Computed values

α-cristobalite SiO2(101) with a single-silanol density of 4.9 nm⁻², band of the torsion of SeH bonded to Hf (one mode per cell) at the reacting site after the step O-HfCl3* + H2Se → O-HfCl2(SeH)* + HCl (earlier: HfCl4 binds at O-H and loses Cl as HCl), 1.6 nm² surface cell by rev-vdW-DF2 (remark: not checked against measurements; the product may have lower forms; less sure, as it couples to atoms that were held) => infrared intensity per cell for polarization perpendicular to the surface 0.2 km/mol
hydroxylated α-Al2O3(0001), with 15.3 bridging OH per nm², band of the O-H stretch of hydrogen-bonded OH bonded to two Al (the higher in wavenumber of 2 such; one mode per cell) at the reacting site before the step O-H* + O-Hf(OH)3* → (O)2Hf(OH)2* + H2O (earlier: HfCl4 binds at O-H and loses Cl as HCl, then H2O replaces the grafted group's Cl with OH, releasing HCl (three times)), 1.4 nm² cell by rev-vdW-DF2 (remark: not checked against measurements) => infrared intensity per cell for polarization perpendicular to the surface 97 km/mol